Calculated properties

crystal; space group; case; functional; remark; result
anosovite-type Ta₃N₅; -; Ir_Ta center, on the 8f site with 6 N neighbours at a mean 2.09 Å; r2SCAN; this charge state isn't settled; "nearest-neighbour Ir–N distance, charge state +1 1.80 angstrom; off-centre displacement of the Ir atom at charge +1 0.10 angstrom"
ordered Ga₀.₁₂₅Al₀.₈₇₅N; Cm, No. 8; Ir_Ga center, an ordered alloy; HSE06; -; "nearest-neighbour Ir–N distance, charge state -1 2.09 angstrom; off-centre displacement of the Ir atom at charge -1 0.14 angstrom; nearest-neighbour Ir–N distance, charge state -2 2.02 angstrom; off-centre displacement of the Ir atom at charge -2 0.45 angstrom; nearest-neighbour Ir–N distance, charge state -3 2.03 angstrom; off-centre displacement of the Ir atom at charge -3 0.53 angstrom"